Li2CuVS4 in P-42m, Ti-for-vanadium substitution (Ti_{V}), 1/4 substitution by GGA-PBEsol (remark: doubtful) => total magnetization of the cell 0.464 μB, largest single-site spin moment (m_max) 0.062 μB